HNMe2 adsorbed on Si(111), with one OH on each top Si atom, coverage 0.87 per nm², intact | r2SCAN+rVV10 (remark: an idealized termination) | distortion energy of the surface on adsorption 0.33 eV | E_def(adsorbate) 0.01 eV | interaction energy (E_int) of the distorted fragments, adsorbate and surface -1.20 eV | dispersion component of the adsorption energy from the nonlocal correlation functional -0.21 eV
Pmc21 MgZnO2 doped with 1.3×10^21 cm^-3 Ce on Zn sites (6.25% substitution), chemically ordered alloy, periodic neutral impurities, r2SCAN lattice of the undoped host, spin-orbit coupling neglected | LAK on r2SCAN geometries (remark: not checked against measurements) | mean energy of the minority-spin Ce f level in the conduction band (above the valence band edge) 5.67 eV | bottom of the minority-spin Ce f level in the conduction band (above the valence band edge) 4.85 eV | top of the minority-spin Ce f level in the conduction band (above the valence band edge) 6.88 eV | filling of the minority-spin Ce f level in the conduction band 0.0 % | share on Ce of the minority-spin Ce f level in the conduction band 80 %
reaction Rh(Me-amd)(CO)2* → Rh(CO)2* + Me-amd* on Rh(111) precovered with 10.2 O per nm², 1.57 nm² cell, Me-amd: N,N'-dimethylacetamidinate | RPBE//rev-vdW-DF2 (remark: DFT didn't follow the whole path; the reactant is unbound in this method, so this means little) | E_TS − E_IS, with the adsorbed reactant as initial state 1.03 eV
amorphous HfOF2, reaction Hf(acac)* + F* + Hacac(g) → Hf(acac)2* + HF(g) at a top Hf atom (originally bonded to 6 F), 1.39 nm² cell | r2SCAN+rVV10 (remark: not checked against measurements; a state may be metastable; one site of one small amorphous model) | reaction energy for uptake of the ligand -0.34 eV
gaseous HfCl3(NCO), name: trichloro(isocyanato)hafnium | G0W0@ωB97X-D3(BJ)//ωB97X-D3(BJ) (remark: not checked against measurements) | electron binding energy of occupied level 7, numbered downward from the highest with degenerate levels taken together 14.1 eV | electron binding energy of occupied level 8, numbered downward from the highest with degenerate levels taken together 16.5 eV | electron binding energy of occupied level 9, numbered downward from the highest with degenerate levels taken together 17.1 eV | electron binding energy of occupied level 10, numbered downward from the highest with degenerate levels taken together 18.3 eV | electron binding energy of occupied level 11, numbered downward from the highest with degenerate levels taken together 25.0 eV | electron binding energy of occupied level 12, numbered downward from the highest with degenerate levels taken together 29.0 eV
HfO2/SiO2/Si0.75Ge0.25(001) (channel strained to Si), Si atom (bonded to 3 Si at 2.36 to 2.38 Å and 1 Ge at 2.42 Å; 5.6 Å from the defect's centre; 1.7 Å into the Si0.75Ge0.25 from the Si0.75Ge0.25/SiO2 interface at the channel's upper face) at interstitial H (charge 0; spin moment 1 μB; 1.4 Å into the amorphous SiO2 from the Si0.75Ge0.25/SiO2 interface at the channel's upper face) in a stack | HSE06 ΔSCF (remark: atoms' shifts narrowly missed their lab check; one small model of the interface; the alloy is an ordered stand-in; the mean of any spin-split line; the frozen core made Si's shifts 12% too large in test molecules) | Si 2p chemical shift relative to the same atom in the absence of the defect -0.01 eV
a-In–Ga–Zn–O with cation ratio In:Ga:Zn = 1:3:2, O atom (of a hydroxyl; neighbours Ga at 2.05 Å (which has 3 O), Zn at 2.11 Å (4 O), In at 2.34 Å (6 O); H at 0.983 Å; 0.98 Å from the defect) at interstitial H (charge -1; as a hydroxyl; nearest metals Ga at 2.3 Å, Zn at 2.4 Å, Zn at 2.7 Å, In at 2.8 Å and Ga at 2.8 Å) | HSE06 on r2SCAN geometries (remark: such values missed their lab check; a learned potential made the glass; metals trap two of the electrons, and in HSE06 such forms are almost never as stable as charge +1; includes a lasting rearrangement of the glass) | NQCC C_Q for ¹⁷O -5.78 MHz | EFG tensor asymmetry 0.41
h-boron nitride (P63/mmc, #194), (B_N–H_i) defect complex, at the measured lattice, charge 0, spin 1/2, about Cs symmetry, nucleus: N with 3 B at 1.43 to 1.46 Å, 2.66 Å from the atom with the most spin, mean of 2 alike | PBEsol on HSE06 geometries | isotropic ¹⁴N hfcc 2.03 MHz | ¹⁴N anisotropic hyperfine constant b (A∥ = a + 2b) 1.64 MHz | ¹⁴N nuclear quadrupole coupling constant 0.40 MHz | Voronoi atomic spin population ρ 0.022 electrons
α-Al2O3(0001) chlorinated to 5.1 terminal Cl and 5.1 bridging OH per nm², surface Al atom (bonded to 3 O and Cl, and to O of the adsorbate; 1.9 Å below the adsorbate-free surface's top heavy atom; one of 2 alike) beside the adsorbed product of the step O-H* + Ti(OiPr)4 → O-Ti(OiPr)3* + iPrOH, adsorbed at a surface density of 0.73 × 10¹⁴ per cm² | r2SCAN+rVV10 (remark: the product may have lower forms) | min. Al-O bond distance 1.77 Å | max. Al-O bond distance 1.94 Å | r(Al-Cl) 2.26 Å | surface–adsorbate Al–O bond length 1.92 Å
AlOs (Pm-3m, #221), Au_Os | r2SCAN meta-GGA (remark: not checked against measurements) | heat of solution of gold (references: bulk Au and bulk Os) -0.27 eV
amorphous oxide of In and Ga in the atomic ratio 2:1, In atom (bonded to 6 O; 2.76 Å from the defect) at interstitial H (charge +1; as a hydroxyl; nearest metals In at 2.6 Å, Ga at 2.6 Å, In at 2.7 Å, In at 2.8 Å and In at 3.5 Å) | r2SCAN meta-GGA (remark: such values missed their lab check, which had only other elements; a learned potential made the glass) | ¹¹⁵In C_Q 193 MHz | EFG tensor asymmetry 0.46
a-SiO2 with 4.1 F atoms/nm², etch step (*O)SiF3 + CF2(g) → SiF3-CF2-*O (CF2 inserting into the Si-O back bond; once the site has reacted with 2 HF), initial bond lengths at the reacting Si: Si–F 1.56, 1.57 and 1.57, Si–O 1.60 Å, cleaved bond 1.60 Å, 1.45 nm² supercell | HSE06-D3(BJ)//r2SCAN+rVV10 with a ωB97M-V cluster correction (remark: not checked against measurements; one patch of a glass that a learned potential made; one site of one small amorphous model; the surface is metastable, as it has a lower form) | reactant adsorption energy (negative if bound) -0.23 eV | reaction energy from separated reactants to product -0.16 eV
diamond (carbon), Sc_C, total magnetization (μB): 1 for q = 0, 0 for q = -1 | HSE06 hybrid DFT (remark: such energies were too low in their lab check) | E_em for electron capture at q = 0 (vertical, if radiative) 2.86 eV | vertical photoionization energy for electron emission from charge state -1 3.78 eV | E_em^vert (h⁺ capture, initial q = -1) 1.52 eV | vertical valence-band-to-defect transition energy, initial charge 0 2.43 eV
bilayer of MoSiGeN4 (N-Ge-N-Mo-N-Si-N from the bottom) on MoSiGeN4 (N-Si-N-Mo-N-Ge-N from the bottom) with its upper layer shifted 5/12 of the cell's long diagonal from AbBcBbA AcCbCcA stacking, sites lettered from the bottom, anions in capitals, AbBcBbA BaAcAaB is at 1/3 | r2SCAN+rVV10 (remark: not checked against measurements) | relative energy with respect to AbBcBbA BaAcAaB stacking 14.44 meV per unit cell | interlayer separation measured between the facing planes of atoms 2.851 Å
one Br atom on free-standing graphene with a divacancy whose 4 rim atoms each carry one H, at the transition state for passing through | r2SCAN+rVV10 | largest harmonic wavenumber from the guest-only partial Hessian (sheet frozen) 274 cm-1 | ω_harm of the guest (2nd highest mode, fixed sheet) 215 cm-1
gas-phase dissociative electron attachment e⁻ + PtHMe(cod) → PtHMe⁻ + cod, cod: 1,5-cyclooctadiene | B2GP-PLYP-D3(BJ)//ωB97X-D3(BJ) (remark: not checked against measurements) | 0 K thermochemical threshold energy 1.97 eV
clean Al(111), reaction Et* + H* → C2H6 (ligand's removal by adsorbed hydrogen; following C2H6 → Et* + H*), 1.10 nm² supercell | r2SCAN+rVV10 (remark: not checked against measurements) | reaction energy ΔE_r to the isolated products -0.70 eV | reaction energy, final state = products on the surface before desorption -0.88 eV | desorption energy E_des (gaseous product) 0.18 eV
gas-phase reaction Ru(CO)4(CNMe) → Ru(CO)4 + CNMe, CNMe: methyl isocyanide | a collision-limit estimate on CCSD(T)//PBE0-D3(BJ) (remark: not checked against measurements) | upper bound on log10(k∞/s⁻¹) at 200 °C 1.2 | upper bound on log10(k∞/s⁻¹) at 300 °C 4.2 | upper bound on log10(k∞/s⁻¹) at 400 °C 6.3
2H-molybdenum disulfide, (C_S–Se_S) defect complex, 2H polytype, at the measured lattice, charge 0, C3v symmetry, local vibrational mode: the highest of 3, 2-fold degenerate | HSE06 hybrid DFT | mode frequency (harmonic) 643 cm-1
MgZnO2 (Pmc2₁) containing 6.6×10²⁰ cm⁻³ Si dopants on Mg sites (Si occupancy of 3.12% of the Mg sites), ordered alloy, neutral dopants in a periodic supercell, undoped r2SCAN lattice parameters | r2SCAN meta-GGA (remark: not checked against measurements) | average linear lattice expansion if the cell were free to relax 0.121 % | relative change in the a lattice constant if the cell were allowed to relax 0.002 % | strain along the b axis on full cell relaxation 0.100 % | c-axis strain ε_c for an unconstrained cell 0.262 % | linear lattice dilation per unit dopant density 1.83 Å3 | calculated ΔE_g from dopant-induced strain only -0.015 eV
a-In–Ga–Zn–O with cation ratio In:Ga:Zn = 3:1:1, O atom (of a hydroxyl; neighbours Ga at 1.93 Å (which has 5 O), Ga at 2.11 Å (6 O), In at 2.62 Å (6 O); H at 0.982 Å; 0.98 Å from the defect) at interstitial H (charge +1; as a hydroxyl; nearest metals Ga at 2.4 Å, In at 2.6 Å, Ga at 2.6 Å, In at 2.9 Å and In at 2.9 Å) | r2SCAN meta-GGA (remark: such values missed their lab check; a learned potential made the glass) | NQCC C_Q for ¹⁷O -4.55 MHz | EFG tensor asymmetry 0.88
amorphous Ga2O3, Ga atom (bonded to 5 O at 1.88 to 2.01 Å), defect-free, quenched sample 8 | r2SCAN with semicore states (remark: such values missed their lab check; a learned potential made the glass; the sign means little, as η is near 1) | quadrupole interaction constant C_Q of the ⁷¹Ga nucleus 19.3 MHz
amorphous oxide of Ga and Zn in the atomic ratio 1:2, O atom (bonded to 1 Ga and 3 Zn at 1.84 to 2.34 Å), quenched structure 4, no defects | r2SCAN with semicore states (remark: such values missed their lab check; a learned potential made the glass) | NQCC C_Q for ¹⁷O -2.73 MHz
Ir (Fm-3m), randomly placed Nb atoms on Ir sites, 2.9 per 100 lattice sites | DFT (PBEsol) | smallest nearest-neighbour separation between niobium atoms 2.87 Å | smallest separation between any niobium atom and its nearest iridium neighbour 2.64 Å | smallest nearest-neighbour separation between iridium atoms 2.65 Å